Simulation summary

TaPd3 (space group P6_3/mmc, No. 194) was studied in r2SCAN meta-GGA, where its average DOS within approximately ±0.2 eV of the Fermi level equals 0.465 states/eV per atom.